Computed values

Q: What does PET-OMat-S (machine-learned potential) give for MoCoSi (P4/nmm, #129)?
A: The elastic Debye temperature is 546.0 K.

Task: estimate the PBE0 result for bismuth selenochloride (P21/m, #11).
Answer: theoretical smallest direct gap 2.952 eV and median energy of the optical transitions 5.735 eV

Q: What does PBEsol give for ZnTlGaSe2Te2 (C2) (on the lattice of ZnInGaSe2Te2)?
A: The bulk modulus is 35 GPa.

Task: estimate the HISS+SOC result for RbLiAg2Se2 (C2/m, #12).
Answer: volume 33.0 Å³ per atom